Simulation summary

HSE06 on r2SCAN geometries gives a Zn atom (with a share of the trapped electrons; neighbours O at 1.91, 2.00 and 2.04 Å; nearest metal In at 2.65 Å; 2.9 Å from the defect) at interstitial H (charge -1; as a hydroxyl; nearest metals Zn at 2.5 Å, In at 2.6 Å, In at 2.6 Å, Ga at 2.7 Å and Zn at 2.9 Å) in In-Ga-Zn oxide (amorphous, 5:1:6 metal atomic ratio) (remark: such values missed their lab check; a learned potential made the glass; it may ionize in a larger cell; metals trap two of the electrons, and in HSE06 such forms are almost never as stable as charge +1) a quadrupole coupling C_Q of ⁶⁷Zn of -17.4 MHz and a field-gradient asymmetry η of 0.34.
LAK on r2SCAN geometries gives a Zn atom (bonded to 5 O; 3.76 Å from the defect) at an O vacancy holding two H (charge +2; as one H on metal and a hydroxyl; the missing O was bonded to 4 In; nearest metals In at 2.0 Å, In at 2.1 Å, In at 2.4 Å, In at 2.6 Å and In at 3.5 Å) in amorphous ternary oxide containing indium and zinc in a mole ratio of 1 to 1 (remark: such values missed their lab check; a learned potential made the glass) a quadrupole coupling C_Q of ⁶⁷Zn of -25.7 MHz.
DFT-r2SCAN predicts that a Zn atom (bonded to 4 O; 2.49 Å from the defect) at an O vacancy holding two H (charge +2; as one H on metal and a hydroxyl; the missing O was bonded to 1 Ga and 2 Zn; nearest metals Ga at 1.8 Å, Zn at 1.9 Å, Zn at 2.9 Å, Ga at 3.3 Å and Zn at 3.4 Å) in In-Ga-Zn oxide (amorphous, 1:1:4 metal atomic ratio) (remark: such values missed their lab check; a learned potential made the glass; the sign means little, as η is near 1) has a quadrupole coupling C_Q of ⁶⁷Zn of -12.2 MHz and a field-gradient asymmetry η of 0.93.
HSE06 on r2SCAN geometries gives a Zn atom (with a share of the trapped electrons; neighbours O at 2.00, 2.00 and 2.04 Å; nearest metal Zn at 2.56 Å; 1.87 Å from the defect) at an O vacancy (charge 0; the missing O was bonded to 4 Zn; nearest metals Zn at 1.7 Å, Zn at 1.9 Å, Zn at 2.1 Å, Zn at 2.8 Å and Zn at 2.9 Å) in amorphous ternary oxide containing indium and zinc in a mole ratio of 1 to 5 (remark: such values missed their lab check; a learned potential made the glass; it may ionize in a larger cell) a quadrupole coupling C_Q of ⁶⁷Zn of 17.9 MHz and a field-gradient asymmetry η of 0.31.
DFT-r2SCAN gives a Zn atom (bonded to 4 O; 3.62 Å from the defect) at an O vacancy holding two H (charge 0; as two H on metals; the missing O was bonded to 3 In and 1 Zn; nearest metals In at 2.1 Å, Zn at 2.1 Å, In at 2.2 Å, In at 2.6 Å and Zn at 2.9 Å) in amorphous In-Zn oxide (In:Zn = 1:3) (remark: such values missed their lab check; a learned potential made the glass) a quadrupole coupling C_Q of ⁶⁷Zn of -17.9 MHz and a field-gradient asymmetry η of 0.56.
LAK on r2SCAN geometries gives a Zn atom (bonded to 5 O; 3.21 Å from the defect) at interstitial H (charge +1; as a hydroxyl; nearest metals Zn at 2.6 Å, In at 2.8 Å, Zn at 2.8 Å, In at 2.9 Å and Ga at 3.0 Å) in amorphous In-Ga-Zn oxide (In:Ga:Zn = 5:1:3) (remark: such values missed their lab check; a learned potential made the glass; includes a lasting rearrangement of the glass) a quadrupole coupling C_Q of ⁶⁷Zn of 16.6 MHz.
HSE06 on r2SCAN geometries predicts that a Zn atom (bonded to 5 O at 1.96 to 2.23 Å) in amorphous In-Ga-Zn oxide (In:Ga:Zn = 2:2:1) (defect-free, quenched sample 2) (remark: such values missed their lab check; a learned potential made the glass) has a quadrupole coupling C_Q of ⁶⁷Zn of 10.8 MHz.
LAK on r2SCAN geometries gives a Zn atom (bonded to 4 O; 3.58 Å from the defect) at an O vacancy (charge 0; the missing O was bonded to 2 In and 2 Zn; nearest metals In at 2.1 Å, Zn at 2.1 Å, Zn at 2.6 Å, In at 3.2 Å and In at 3.5 Å) in In-Ga-Zn oxide (amorphous, 4:2:3 metal atomic ratio) (remark: such values missed their lab check; a learned potential made the glass; it may ionize in a larger cell; includes a lasting rearrangement of the glass) a quadrupole coupling C_Q of ⁶⁷Zn of -15.0 MHz.
DFT-r2SCAN predicts that a Zn atom (bonded to 4 O; 2.56 Å from the defect) at an O vacancy holding two H (charge +2; as one H on metal and a hydroxyl; the missing O was bonded to 1 In, 1 Ga and 2 Zn; nearest metals In at 2.0 Å, Zn at 2.2 Å, Zn at 2.4 Å, Ga at 2.6 Å and Zn at 3.5 Å) in In-Ga-Zn oxide (amorphous, 1:1:2 metal atomic ratio) (remark: such values missed their lab check; a learned potential made the glass; includes a lasting rearrangement of the glass) has a quadrupole coupling C_Q of ⁶⁷Zn of -19.5 MHz and a field-gradient asymmetry η of 0.64.
LAK on r2SCAN geometries gives a Zn atom (bonded to 4 O at 1.94 to 2.04 Å) in amorphous InGaZnO4 of low density (5.24 g/cm³) (defect-free, quenched sample 7) (remark: such values missed their lab check; a learned potential made the glass) a quadrupole coupling C_Q of ⁶⁷Zn of -8.8 MHz.
LAK on r2SCAN geometries gives a Zn atom (bonded to 4 O; to 5 O without the defect; 3.95 Å from the defect) at an O vacancy (charge +2; the missing O was bonded to 2 In and 1 Ga; nearest metals In at 2.0 Å, In at 2.2 Å, Ga at 2.3 Å, In at 3.6 Å and Zn at 3.8 Å) in amorphous In-Ga-Zn oxide (In:Ga:Zn = 10:1:1) (remark: such values missed their lab check; a learned potential made the glass; includes a lasting rearrangement of the glass) a quadrupole coupling C_Q of ⁶⁷Zn of 30.8 MHz.
r2SCAN with semicore states gives a Zn atom (bonded to 4 O at 1.97 to 2.03 Å) in amorphous ternary oxide containing gallium and zinc in a mole ratio of 1 to 1 (quenched, defect-free, sample ID 2) (remark: such values missed their lab check; a learned potential made the glass) a quadrupole coupling C_Q of ⁶⁷Zn of 11.0 MHz.
LAK on r2SCAN geometries predicts that a Zn atom (bonded to 4 O at 1.97 to 2.02 Å) in In-Ga-Zn oxide (amorphous, 4:1:1 metal atomic ratio) (quenched, defect-free, sample ID 1) (remark: such values missed their lab check; a learned potential made the glass) has a quadrupole coupling C_Q of ⁶⁷Zn of -10.6 MHz.
DFT-r2SCAN gives a Zn atom (bonded to 4 O; to 5 O without the defect; 2.94 Å from the defect) at interstitial H (charge -1; as a hydroxyl; nearest metals Zn at 2.2 Å, In at 2.6 Å, Zn at 2.9 Å, In at 3.1 Å and In at 3.1 Å) in amorphous ternary oxide containing indium and zinc in a mole ratio of 2 to 1 (remark: such values missed their lab check; a learned potential made the glass; the structure isn't a minimum in HSE06; it may ionize in a larger cell; metals trap two of the electrons, and in HSE06 such forms are almost never as stable as charge +1; includes a lasting rearrangement of the glass) a quadrupole coupling C_Q of ⁶⁷Zn of -13.8 MHz and a field-gradient asymmetry η of 0.83.
DFT-r2SCAN predicts that a Zn atom (bonded to 5 O at 1.94 to 2.23 Å) in amorphous ternary oxide containing gallium and zinc in a mole ratio of 2 to 1 (quenched, defect-free, sample ID 1) (remark: such values missed their lab check; a learned potential made the glass) has a quadrupole coupling C_Q of ⁶⁷Zn of -16.5 MHz and a field-gradient asymmetry η of 0.43.
HSE06 on r2SCAN geometries predicts that a Zn atom (bonded to 4 O; 3.64 Å from the defect) at interstitial H (charge -1; as a hydroxyl; nearest metals Ga at 2.3 Å, Zn at 2.4 Å, Zn at 2.7 Å, Zn at 2.8 Å and In at 3.0 Å) in In-Ga-Zn oxide (amorphous, 1:3:6 metal atomic ratio) (remark: such values missed their lab check; a learned potential made the glass; metals trap two of the electrons, and in HSE06 such forms are almost never as stable as charge +1) has a quadrupole coupling C_Q of ⁶⁷Zn of 21.6 MHz.